Simulation summary

| Formula | Symmetry | System | Method | Remark | Result |
|---|---|---|---|---|---|
| Hf2SnSiO8 | Cmm2 | neutral O vacancy (site 2 of 4), 24-atom cell, from the pure elements | WC | doubtful: it includes the strain energy of another functional's geometry | ΔE<sub>f</sub> 4.69 eV |
| Ni<sub>3</sub>CoB<sub>2</sub> | Fmm2 | (110) face, slab thickness = 5.4 Å | PBE | - | near-Fermi-level density of states (DOS, window half-width ≈ 0.2 eV) 0.950 states/eV per atom; near-E<sub>F</sub> spin polarization -26.24 %; largest on-site spin moment 1.003 Bohr magnetons |
| Heusler AlMn<sub>2</sub>V | Fm-3m | (110) face, slab thickness = 6.1 Å | r²SCAN | doubtful | work function 4.44 eV |
| SnGe<sub>3</sub>Si<sub>2</sub>N<sub>8</sub> | Pm | - | PBE | doubtful | harmonic average of the effective mass of holes over crystal directions 1.850 m_0 |
| ordered Hf<sub>0.8</sub>Zr<sub>0.2</sub>N | Immm | (010) face, slab thickness = 6.8 Å | PBE | - | mean nearest-neighbor separation 2.208 Å; distance between the top and bottom atomic planes of the slab 4.815 Å; smallest interatomic separation 2.137 Å |
| 2H-molybdenum diselenide | P6<sub>3</sub>/mmc | neutral antisite Mo on the Se sublattice (MoSe), supercell of 24 atoms | PBE0 | - | net magnetic moment of the simulation cell (spin only) 2 Bohr magnetons; largest on-site spin moment 2.171 Bohr magnetons |
| IrNbTa<sub>2</sub> | Fm-3m | - | r²SCAN | - | near-Fermi-level density of states (DOS, window half-width ≈ 0.2 eV) 0.377 states/eV per atom; average v<sub>F</sub> 3.426 10⁵ m/s |
| Be<sub>2</sub>CaGe<sub>2</sub> | Cmme | Ga dopant on a Ge site (GaGe) (5-fold site), 1 of 12 replaced | PBEsol | - | near-Fermi-level density of states (DOS, window half-width ≈ 0.4 eV) 0.171 states/eV per atom |
| ordered Hf<sub>0.5</sub>Zr<sub>0.5</sub>N | P4/mmm | - | PBE | - | near-Fermi-level density of states (DOS, window half-width ≈ 0.2 eV) 0.320 states/eV per atom; average v<sub>F</sub> 9.806 10⁵ m/s; shear modulus (VRH average) 153.4 GPa; Hill-averaged Young's modulus 384.6 GPa; elastic modulus C<sub>11</sub> 456.6 GPa; elastic modulus C<sub>12</sub> 206.5 GPa |
| BiSb<sub>3</sub>STe<sub>5</sub> | Cm | 2D slab, 2-layer slab | LDA | doubtful | CBM depth below vacuum 4.40 eV |
| SnS | Pnma | (010) surface, 8.1 Å film | PBEsol | - | E<sub>surf</sub> 0.43 J/m^2 |
| Hf<sub>4</sub>TeS<sub>3</sub>O<sub>20</sub> | Pm | - | HSE06@PBE | - | calculated band gap 3.53 eV |